Simulation summary

BaCa2Ti2O7 (No. 139) by DFT (r2SCAN) -> total infrared intensity 20129 km/mol, frequency of the highest polar LO mode 773 1/cm